Simulation summary

| compound | system | method | mean Mo-C bond length [Å] | mean Mo-S bond length [Å] | shortest intermolecular O-H contact [Å] | shortest intermolecular C-H contact [Å] | shortest intermolecular O-C contact [Å] | shortest intermolecular Mo-O contact [Å] |
|---|---|---|---|---|---|---|---|---|
| solid Mo(C5H12N2S)(CO)5 (C5H12N2S has SMILES CN(C)C(=S)N(C)C) | P21/c phase, molecular solid, 4 formula units in each primitive cell | rev-vdW-DF2 | 2.029 | 2.602 | 2.43 | 2.82 | 3.12 | 4.14 |